formula; space group; functional; computed absolute offset of the optical energy gap from 3.1 eV [eV]
α-TiNBr; Pmmn; derived from G0W0 with the Wannier-Mott model (from r2SCAN); 1.65
B1 strontium selenide; -; derived from G0W0 with the Bethe-Salpeter equation (from r2SCAN); 0.66